Sc2Co21B6 (Fm-3m): calculated and measured properties

Lattice constant a: calculated: PBE 10.54 Å | experiment: 10.542 Å (W2Cr21B6 type (tau)); 10.546 Å (Cr23C6 type (tau))